Simulation summary

We ran r2SCAN+rVV10 on rescaled r2SCAN geometries on a P interstitial defect in cubic cobalt monosilicide (CoSi) [No. 198] (P takes a site of Si and pushes that atom out, under 1 bar each of PH3 and H2, if no compound forms) (remark: not checked against measurements) and found that its common logarithm of the equilibrium P-to-host atom ratio in solid solution at 100 °C is -76.7, its common logarithm of the equilibrium P-to-host atom ratio in solid solution at 400 °C is -42.2 and its common logarithm of the equilibrium P-to-host atom ratio in solid solution at 800 °C is -26.0.